crystal & space group & case & functional & Debye temperature derived from elastic moduli [K] \\
\hline
Mo2VRh & P4/mmm & - & DFT (PBEsol) & 365.2 \\
Co4CuAgAl2 & Cmmm & - & MACE-MPA-0 (machine-learned potential) & 353.9 \\
SrPd2In & R-3m & - & DFT (PBEsol) & 219.4 \\
YInCu2O4 & P-3m1 & 1/1 superlattice & PET-OMAD-S+D3(BJ) (machine-learned potential) & 323.8 \\